{"formula": "reaction Al(MeCp)Cl* → AlCl* + (MeCp)* on Al-terminated D023-ZrAl3(110)", "xc": "rev-vdW-DF2", "Al–C distance in the transition state, breaking bond [angstrom]": 2.51, "magnitude of the imaginary frequency at the transition state in the rigid-slab approximation [cm-1]": 46, "Q_ads^TS (Bader, net) [e]": -0.85, "ZPE(TS) − ZPE(reactant state) [eV]": -0.03}
{"formula": "the reaction Al(CH3)2Cl* → Al(CH3)Cl* + CH3* on Al/Rh-terminated RhAl(110) precovered with 11.9 F per nm²", "case": "1.01 nm² cell", "xc": "rev-vdW-DF2", "remark": "the layer has a lower arrangement that the search missed; the saddle has no imaginary mode on a rigid slab; the surface itself rearranges; the layer rearranges into a higher form than its reference, and a lower one may exist; may include a further rebuilding of the surface", "Al–C distance in the transition state, breaking bond [angstrom]": 2.40, "Q_ads^TS (Bader, net) [e]": 0.77, "ZPE(TS) − ZPE(reactant state) [eV]": 0.00}
{"formula": "CH₃CH(CH₂)CH₃ elimination from surface-bound Al(CH₃CH(CH₂)CH₃)2(CH₂CHCH₂), giving adsorbed Al(CH₃CH(CH₂)CH₃)(CH₂CHCH₂) and adsorbed CH₃CH(CH₂)CH₃, on Ni₂Al₃(10-11) with Al termination", "xc": "rev-vdW-DF2", "remark": "the barrier may be too low, as DFT didn't follow the whole path", "Al–C distance in the transition state, breaking bond [angstrom]": 2.59, "magnitude of the imaginary frequency at the transition state in the rigid-slab approximation [cm-1]": 69, "Q_ads^TS (Bader, net) [e]": -2.34, "ZPE(TS) − ZPE(reactant state) [eV]": -0.04}
{"formula": "dissociation step *Al(CH₃)₃ → *Al(CH₃)₂ + *CH₃ on the (110) facet of RuAl terminated by both Al and Ru", "xc": "rev-vdW-DF2", "remark": "further bonds break past the saddle", "Al–C distance in the transition state, breaking bond [angstrom]": 2.38, "magnitude of the imaginary frequency at the transition state in the rigid-slab approximation [cm-1]": 145, "Q_ads^TS (Bader, net) [e]": 0.32, "ZPE(TS) − ZPE(reactant state) [eV]": -0.02}
{"formula": "dissociation of adsorbed AlH(CH₃)Cl into adsorbed AlHCl and CH₃ on the (101) surface of θ-CuAl₂, Al/Cu-terminated", "xc": "rev-vdW-DF2", "Al–C distance in the transition state, breaking bond [angstrom]": 2.55, "magnitude of the imaginary frequency at the transition state in the rigid-slab approximation [cm-1]": 95, "Q_ads^TS (Bader, net) [e]": -0.36, "ZPE(TS) − ZPE(reactant state) [eV]": -0.04}